DFT results

Compound	Case	Theory	Remark	Result
undercoordinated Si atom with three O neighbours near the interface in model 3 of SiO2 on Si(001)	3.6 Å into the amorphous SiO2 from interface 2, total charge 0, reaction: Si-H + H2O → Si-OH + H2	r2SCAN+rVV10 + transition-state theory with a kT/h prefactor	one path at one site in one model; not checked against measurements	log10 of the zero-point-corrected forward rate per second (at 125 °C) -4.2; log10 of the zero-point-corrected forward rate per second (at 400 °C) 3.0; log10 of the zero-point-corrected reverse rate per second (at 125 °C) -15.4; log10 of the zero-point-corrected reverse rate per second (at 400 °C) -3.6
cubic diamond (C)	Mg substitutional adjacent to an O substitutional, charge +2, spin 1, about C3v symmetry, nucleus: C with 4 C at 1.49 to 1.55 Å, 1.49 Å from the atom with the most spin, mean of 6 alike	DD-PBE0 on HSE06 geometries	-	isotropic ¹³C hyperfine coupling a -6.15 MHz; axial ¹³C hyperfine coupling b (A∥ = a + 2b) 1.50 MHz; net spin on the atom (in its Voronoi cell) 0.013 electrons
Ga vacancy with added 3 H near the interface of Al2O3 on GaN(0001)	at a depth of 0.8 Å in GaN, measured from interface 1 between its Ga face (0001) and Al2O3	HISS	one site in one model; a metastable level in HSE06; the defect moves or rebonds away from this site; includes a wider rearrangement of the stack; an unsure charge correction; its depth differs with its charge; the same calculation in HSE06 missed its lab check	transition level above valence band of GaN (+5/+4) 0.93 eV
the gas-phase abstraction Al(CH3)3 + CF3 → Al(CH2)(CH3)2 + CHF3	-	r2SCAN-D4//ωB97X-D3(BJ)	the same calculation in ωB97M-V missed its lab check on activation energies	activation enthalpy at 298 K (from separated reactants, doublet path) 12.8 kJ/mol